crystal, symmetry, system, theory, remark, result
a bilayer of GaSe-type GaInSe2 (Se-Ga-In-Se from the bottom) on ZrSe2 in AbC AccA stacking, -, "sites lettered from the bottom, anions in capitals, strained to a common lattice", DFT (LDA), not checked against measurements, valence band maximum relative to the vacuum above -6.021 eV; conduction band minimum relative to the vacuum above -5.591 eV
"breaking of the silicon–germanium bond of SiH3-GeH3, a cluster mimicking SiGe, by the F⁻ anion with the NH4⁺ cation in water", -, "3 more waters included explicitly, 1 mol dm⁻³ etchant with its components already associated, proceeds associatively", ωB97M-V/C-PCM//B3LYP-D4, "this method missed its lab check; no saddle was found, so a constrained structure stands in for it", "Gibbs energy of the second transition state relative to the separated reactants (Si-Ge breaks, 25 °C) 62.4 kJ/mol; Gibbs energy of the third transition state relative to the separated reactants (Si-O forms, 25 °C) 66.1 kJ/mol"
amorphous In-Ga-Zn oxide (In:Ga:Zn = 5:1:6), -, "O atom (bonded to 1 In and 3 Zn at 1.87 to 2.27 Å), defect-free, quenched sample 5", HSE06 on r2SCAN geometries, such values missed their lab check; a learned potential made the glass, quadrupole coupling C_Q of ¹⁷O 2.63 MHz
the reaction OH* → H* + O* on Hf/N-terminated HfN(100), -, -, r2SCAN+rVV10//rev-vdW-DF2, "the same calculation in rev-vdW-DF2 missed its lab check; the barrier may be too low, as DFT didn't follow the whole path", activation barrier from the adsorbed reactant 1.47 eV
B1 magnesium oxide, -, "F–vacancy defect pair (F_O–v_Mg), charge +1, spin 1, about Cs symmetry, nucleus: O with 6 Mg at 2.08 to 2.14 Å, 5.11 Å from the atom with the most spin, mean of 2 alike", r2SCAN on HSE06 geometries, "HSE06, which gave the structure, may spread the hole too far; in a test radical the isotropic part was over 25% off the all-electron value", isotropic ¹⁷O hyperfine coupling a -1.85 MHz; axial ¹⁷O hyperfine coupling b (A∥ = a + 2b) -2.86 MHz
"free-standing ZrO2 slab (parent phase: polar orthorhombic Pca21, orientation: (111), cation layers: 6)", -, "polarization along c, 1×2 surface cell, positive and negative polar surfaces bearing 2 OH⁻ and 2 H⁺ respectively, Y-doped (2 on Zr sites, with 1 O vacancy, per 92 Å² cell), dopants in the surface cation layer on the positive side", r2SCAN+rVV10, not checked against measurements, mean change on doping in the bond vectors of cation layer 1 (counted from the polarization's positive face) 0.33 Å; mean change on doping in the bond vectors of cation layer 2 (counted from the polarization's positive face) 0.07 Å; mean change on doping in the bond vectors of cation layer 3 (counted from the polarization's positive face) 0.02 Å; mean change on doping in the bond vectors of cation layer 4 (counted from the polarization's positive face) 0.00 Å; mean change on doping in the bond vectors of cation layer 5 (counted from the polarization's positive face) 0.00 Å; mean change on doping in the bond vectors of cation layer 6 (counted from the polarization's positive face) 0.00 Å
α-cristobalite SiO2(101) surface with 4.9 single silanols/nm², -, "etch step (*O)SiF3 + HBr(g) → *OH + SiBrF3(g) (HBr breaking the last Si-O back bond; once the site has reacted with 2 HF), cell area 1.63 nm²", transition-state theory on rev-vdW-DF2//r2SCAN+rVV10, r2SCAN+rVV10 missed its lab check on barriers; a higher saddle may lie on the way; the saddle covers only a later part of the step, "log10 of the rate constant of crossing the barrier in s⁻¹ (from the adsorbed state, 25 °C) -9.5; log10 of the rate constant of crossing the barrier in s⁻¹ (from the adsorbed state, 250 °C) 0.2; log10 of the rate constant of crossing the barrier in s⁻¹ (from the adsorbed state, 600 °C) 5.4"
amorphous indium zinc oxide with an atomic In:Zn ratio of 1:2, -, "O atom (bonded to 1 In and 3 Zn; to 2 In and 2 Zn without the defect; 2.45 Å from the defect) at an O vacancy holding two H (charge +2; as one H on metal and a hydroxyl; the missing O was bonded to 1 In and 3 Zn; nearest metals Zn at 1.9 Å, Zn at 2.0 Å, In at 2.2 Å, Zn at 2.2 Å and Zn at 2.8 Å)", DFT (r2SCAN), such values missed their lab check; a learned potential made the glass, quadrupole coupling C_Q of ¹⁷O -2.32 MHz; field-gradient asymmetry η 0.53
CoSi2, Fm-3m, "He migration by the interstitial mechanism, on the way He takes a site of Co and pushes that atom out", r2SCAN + harmonic transition-state theory, "not checked against measurements; one saddle of the network is mostly a move of host atoms, with an assumed prefactor", log10 of the diffusivity in m²/s (100 °C) -38.7; log10 of the diffusivity in m²/s (400 °C) -23.9; log10 of the diffusivity in m²/s (800 °C) -17.1; activation energy of diffusion (Arrhenius slope at 400 °C) 2.45 eV; log10 of the diffusion prefactor D0 in m²/s (400 °C) -5.5
nitrogen in-diffusion at the stepped Mo(321) surface, -, "N_ads → N_sub for the weakest-bound of 6 adatoms per cell (10.8 atoms nm⁻²), minimum-energy sites, subsurface site taken within the first 2.15 Å, coadsorbates staying on the surface", BEEF-vdW on rescaled rev-vdW-DF2 geometries, "not checked against measurements; a whole plane shifted sideways, so it may depend on the slab's size", overall barrier (without zero-point energy) 1.99 eV
product complex of the gas-phase abstraction TaH3Cp2 + Cl → TaH2Cp2 + HCl, -, doublet state, ωB97X-D3(BJ), -, entropy at 298 K and 1 bar relative to the separated reactants -98.7 J/(mol K); total Hirshfeld charge on the first reactant's atoms 0.20 e; net spin population on the first reactant's atoms 0.99
sphalerite zinc telluride, -, "Sb-on-Te substitution, -1 charge state, 1 × 10²⁰ defects per cm³, excluding phonon scattering by free carriers", r2SCAN + T-matrix and Boltzmann transport, this method missed its lab check on dopants that give free carriers; the defect's scattering is probably a little low; the change in the bonds probably reaches beyond the atoms calculated, lattice thermal conductivity at 300 K (with only the defect's force-constant change) 17.2 W/(m K)
AlSb (aluminum antimonide), "F-43m, cubic", "Cu substituting for Al at the Sb core of a 30° Shockley partial, Burgers vector 1/6⟨112⟩, line along ⟨110⟩, glide plane (111), core structure: glide set, with its core atoms paired along the line, one defect per 17.5 Å of line", DFT (r2SCAN), "not checked against measurements; includes the potential of a charged line, which depends on the cell", "transition level above the bulk valence band (0/-1, at the core) 0.26 eV; transition level above the bulk valence band (-1/-2, at the core) 0.64 eV"
ordered Hf0.5Zr0.5O2, "Pc, monoclinic", "oxygen–zirconium divacancy (v_O–v_Zr), O site, 2 Hf + 1 Zr neighbours at a mean 2.11 Å, net moment 1 μB at charge +1 and 0 μB at charge 0, metastable form at charge 0", DD-r2SCAN, "such barriers missed their lab check, and real ones can be far lower", classical capture barrier from the configuration-coordinate curves (electron capture at charge +1) 1.47 eV; Marcus capture barrier (electron capture at charge +1) 1.24 eV
"non-polar orthorhombic (Pbcn) HfO2 with Ca on 3.12% of the cation sites, compensating vacancies on 1.56% of the O sites and uncompensated vacancies on 3.12% of the O sites", -, "stress-free, one quasi-random Hf31CaO61 cell", r2SCAN+rVV10, -, volume per cation site 36.16 Å³
Si2N2O in the amorphous state, -, "reaction Si-N + CH3OH → Si-OCH3 + H-N of one molecule with one Si-N bond, one bond of length 1.74 Å, chosen for low product energy, between the attacked Si (bound to 1 O and 3 N) and the departing N (bound to 3 Si, at 115° and 121° to the bond)", PBE0-D3(BJ) on r2SCAN+rVV10 geometries, not checked against measurements; a learned potential made the glass; other bonds change too, energy of the molecule beside the bond before it reacts (relative to the free gas and the empty glass) -0.17 eV
zinc blende gallium arsenide, -, "Sc-on-Ga substitution, charge 0, atom: Ga with 4 As at 2.44 to 2.46 Å, 4.0 Å from the defect", r2SCAN ΔSCF, "such values missed their lab check, which had only other elements; one k-point can split like atoms by about 0.3 eV", core-level Ga 2p binding-energy shift (relative to the perfect crystal) 0.00 eV; initial-state part of the Ga 2p shift (relative to the perfect crystal) 0.01 eV; final-state (screening) part of the Ga 2p shift (relative to the perfect crystal) -0.01 eV
*HCOOH → *COOH + *H on Rh(111) predosed with fluorine to 9.9 atoms nm⁻², -, supercell area of 1.01 nm², RPBE//rev-vdW-DF2, "the barrier may be too high, as the path starts above the reactants' lowest state", activation barrier from the adsorbed reactant 1.29 eV; reverse activation barrier from the separately adsorbed products 0.78 eV
surface reaction Al(CH3)2BrCl* → Al(CH3)BrCl* + CH3* over Al-terminated D0_23-ZrAl3(110), -, -, harmonic transition-state theory on optB88-vdW//rev-vdW-DF2, the same calculation in rev-vdW-DF2 missed its lab check on barriers, "log10 of the forward rate constant in s⁻¹ (200 °C) 0.0; log10 of the forward rate constant in s⁻¹ (300 °C) 2.1; log10 of the forward rate constant in s⁻¹ (400 °C) 3.6; log10 of the backward rate constant in s⁻¹ (300 °C, per site at unit coverages) -1.4"
amorphous indium zinc oxide with an atomic In:Zn ratio of 5:1, -, "In atom (bonded to 5 O and 1 H; to 6 O without the defect; 1.97 Å from the defect) at an O vacancy holding one H (charge -1; as H on metal; the missing O was bonded to 4 In; nearest metals In at 2.0 Å, In at 2.2 Å, In at 2.3 Å, In at 2.4 Å and Zn at 3.3 Å)", LAK on r2SCAN geometries, "such values missed their lab check, which had only other elements; a learned potential made the glass; it may ionize in a larger cell; metals trap two of the electrons, and in HSE06 such forms are almost never as stable as charge +1", quadrupole coupling C_Q of ¹¹⁵In -106 MHz
sapphire (aluminum oxide), -, "Ca–Cl defect pair (Ca_Al–Cl_O), charge +2, spin 1, about C1 symmetry, nucleus: Al with 6 O at 1.80 to 2.11 Å, 5.9 Å from the atom with the most spin", r2SCAN on HSE06 geometries, "the sign means little, as η is near 1", quadrupole coupling eQVzz/h of ²⁷Al -6.08 MHz
intermediate in the aqueous oxidation of the Ga-P bond of Ga(OH)2(H2O)-PH2 (a cluster model of GaP) by HO2⁻, -, "3 further explicit waters, etchant at 1 mol/L, multistep oxidation; at this point: with the bond whole and no new group other than water on the metal after the oxidant has split", ωB97M-V/SMD//B3LYP-D4, -, Ga-P Wiberg bond order (bond to the leaving group) 0.72; intrinsic atomic orbital charge on the central Ga 1.12 e; intrinsic atomic orbital charge on the leaving P 0.89 e
"fluorinated wurtzite ZnO(10-10), with 11.9 F per nm²", -, "ligand transfer F* + Ga(NMe2)3 → NMe2* + GaF(NMe2)2, which hands NMe2 to a top Zn atom (originally bonded to 4 F and 1 O), 1.34 nm² cell", r2SCAN+rVV10, "not checked against measurements; its electronic state is in doubt; the path was followed in a higher electronic state; the surface is metastable, as it has a lower form", "reaction energy (from the separated reactants to the adsorbed products, before desorption) -1.58 eV; desorption energy of the gaseous product 0.86 eV"
interstitial N at the Σ5 (310)[001] symmetric tilt grain boundary in fcc Cu, -, "one N atom per 0.20 nm² of boundary, pulled along its normal at 0 K with the lateral lattice held, 40-site bicrystal 3.6 Å across at its narrowest with boundaries 12 Å apart", DFT-PBEsol, not checked against measurements; usually a few % past an instability, ideal tensile strength (the highest normal stress) 14.4 GPa
"ionizing electron–MgCl(NiPr2) collision in the gas phase that yields the MgCl cation, a neutral NiPr2 fragment and 2 free electrons", -, -, r2SCAN-D4//ωB97X-D3(BJ), not checked against measurements, thermochemical threshold energy at 0 K 10.60 eV
Si (silicon), "Fd-3m, cubic", "Ga on an interstitial site at the 90° Lomer dislocation, Burgers vector 1/2⟨110⟩, line along ⟨110⟩, glide plane (001), core structure: 5/7 ring, one defect per 15.4 Å of line", DFT (r2SCAN), the crystal between the cell's cores is strongly sheared, "distance from Ga to its nearest atom (at the core, charge +1) 2.75 Å; Löwdin charge of Ga (at the core, charge +1) 0.04 e; distance of its best site from the core's centre (charge +1) 1.2 Å; excess Voronoi volume of its best site in the clean core (charge +1) 9.2 %"
Ru2Al3, "I4/mmm, tetragonal", "vacancy-mediated Fe diffusion, substituting for Ru, as a complex with a vacant Ru site", DFT (r2SCAN), -, Bader charge of Fe (in the lowest state) -1.13 e; magnetic moment of Fe (in the lowest state) 2.22 μB; relaxation volume (in the lowest state) -1.8 Å³; shortest Fe-Al distance (in the lowest state) 2.56 Å; shortest Fe-Ru distance (in the lowest state) 2.72 Å
perovskite SrHfO3 with 1 Cd for Sr in 8 formula units, -, "stress-free, space group P-4m2", r2SCAN+rVV10, not checked against measurements, share of O in the valence band edge 0.95; share of Cd in the conduction band edge 0.43; share of O in the conduction band edge 0.33; share of Hf in the conduction band edge 0.16; share of Sr in the conduction band edge 0.08
Ta2N, P-3m1, "free-standing 1.96 nm thick (0001) film, 12 atomic layers, both faces Ta-terminated and cut 1.26 Å above the next N layer", DFT (r2SCAN), this method missed its lab check on elements' work functions, work function 4.86 eV
reaction chd* → cyclo[CH2CHCHCHCHCH]* + H* on Ir(111) precovered with 1.9 (MeCp) per nm², -, "1.61 nm² cell, chd: 1,3-cyclohexadiene", harmonic transition-state theory on r2SCAN+rVV10//rev-vdW-DF2, "the same calculation in rev-vdW-DF2 missed its lab check on clean surfaces' barriers; any barrier to entering the layer is left out; may be too fast, as any rise to the separated fragments isn't counted", "log10 of the reaction probability per collision from the gas (300 °C, if the layer doesn't block it) 0.0"
amorphous indium gallium oxide with an atomic In:Ga ratio of 3:1, -, "O atom (bonded to 3 In and 1 Ga; 3.61 Å from the defect) at an O vacancy (charge +2; the missing O was bonded to 2 In and 2 Ga; nearest metals Ga at 2.3 Å, In at 2.3 Å, Ga at 2.4 Å, In at 2.6 Å and Ga at 3.4 Å)", DFT (r2SCAN), "not checked against measurements; a learned potential made the glass; includes a lasting rearrangement of the glass; without the cell's charged background, about 0.2 eV higher per unit of positive charge; with the core hole its sign may differ", initial-state O 1s binding-energy shift (relative to its element's mean in the defect-free film) 0.26 eV; initial-state O 1s binding-energy shift (relative to the same atom without the defect) 0.04 eV
one adsorbed Si atom on an Nb(100) substrate, -, -, r2SCAN+rVV10, -, distance to the nearest Nb atom (at the easiest hop's saddle) 2.46 Å; height above the clean surface's outermost atom (at the easiest hop's saddle) 1.05 Å; Bader charge (at the easiest hop's saddle) -0.87 e; magnitude of its Hirshfeld spin moment (at the easiest hop's saddle) 0.00 μB